Relaxed structures from a DFT study of the reaction SiH3Cl* → SiH2Cl* + H* on Si-terminated Mo3Si(110) precovered with 17.0 O per nm²

They can include metastable forms and reference structures, such as a clean host or a free molecule. Learned potentials proposed many of the starting structures, and made any amorphous part.

A slab (Mo48O23Si24), relaxed in rev-vdW-DF2 with the first 32 atoms held:
95
Lattice="11.9807 0 0 -3.9936 11.2955 0 0 0 25" pbc="T T F"
Si 5.99 0 6
Si 9.984 1.412 6
Si 1.997 2.824 6
Si 5.99 4.236 6
Si -1.997 5.648 6
Si 1.997 7.06 6
Si 5.99 8.472 6
Si -1.997 9.884 6
Mo 0.499 0.706 6.865
Mo 3.494 0.706 6.865
Mo -0.499 3.53 6.865
Mo 8.486 3.53 6.865
Mo 4.493 6.354 6.865
Mo 7.488 6.354 6.865
Mo 0.499 9.178 6.865
Mo 3.494 9.178 6.865
Mo 7.987 0.706 7.729
Mo 5.99 2.118 7.729
Mo 3.994 3.53 7.729
Mo 1.997 4.942 7.729
Mo 0 6.354 7.729
Mo -1.997 7.766 7.729
Mo 7.987 9.178 7.729
Mo 5.99 10.589 7.729
Mo 1.498 2.118 8.594
Mo 10.483 2.118 8.594
Mo 6.489 4.942 8.594
Mo 9.485 4.942 8.594
Mo 2.496 7.766 8.594
Mo 5.491 7.766 8.594
Mo -1.498 10.589 8.594
Mo 1.498 10.589 8.594
Si 3.986 1.428 9.418
Si 7.916 2.813 9.445
Si 0.029 4.287 9.422
Si 4.037 9.898 9.401
Si 0.013 0.018 9.477
Si 3.995 5.636 9.452
Si 7.978 7.04 9.464
Si -0.027 8.427 9.497
Mo 6.5 0.751 10.348
Mo 6.568 9.24 10.302
Mo 9.444 0.634 10.389
Mo 5.35 3.447 10.475
Mo 2.656 3.567 10.462
Mo 1.491 6.239 10.465
Mo -1.536 6.451 10.481
Mo -2.522 9.162 10.461
Mo -0.023 2.225 11.017
Mo 9.896 3.498 10.985
Mo 4.026 7.829 11.022
Mo 2.097 9.247 10.971
Mo 0.092 10.654 11.038
Mo 2.035 0.798 11.064
Mo 7.952 4.879 11.098
Mo 5.933 6.256 11.163
Mo 0.386 4.674 12.027
Mo 8.176 7.578 12.104
Mo 4.352 10.488 12.121
Mo 7.399 2.008 12.193
Mo 7.848 10.985 12.234
Mo -0.371 8.215 12.282
O 6.827 9.142 12.301
O 2.26 7.489 12.396
O -1.971 6.826 12.626
O 3.056 0.079 12.701
Mo 4.488 1.558 12.704
O 1.087 9.749 12.68
O 0.938 1.595 12.765
Si 9.972 1.623 12.845
Mo 3.389 5.73 12.794
O 4.966 7.177 12.809
Si 2.145 2.867 12.921
Si 5.658 4.115 12.934
Si 9.958 5.13 12.893
O 6.87 5.249 12.867
Si -1.875 9.937 12.946
O 7.226 0.08 13.478
O 1.802 4.411 13.48
O 8.821 2.419 13.649
O 6.068 2.663 13.62
Si 5.955 8.339 13.581
O 10.615 0.397 13.677
O -0.713 4.819 13.773
O 4.517 4.722 13.939
O 4.885 9.484 13.87
O -3.13 10.318 13.88
O 3.233 2.351 13.998
O 0.252 7.54 14.041
Si 1.891 10.57 13.985
O 7.323 7.642 14.062
Si 1.853 7.731 14.172
O 4.89 0.447 14.368
O 2.862 6.561 14.576
O 2.2 9.205 14.826
